We ran r2SCAN on orthorhombic ordered Sr₂Si₀.₅Ge₀.₅O₄ (F222, No. 22) (remark: without LO-TO splitting) and found that its highest phonon wavenumber at q = 0 (without LO–TO splitting) is 884 1/cm.
We ran r2SCAN on monoclinic In₂BiSbSe₄ (P2/m, No. 10) (-1.6% biaxial strain in the (001) plane) (remark: without LO-TO splitting) and found that its highest phonon wavenumber at q = 0 (without LO–TO splitting) is 140 1/cm.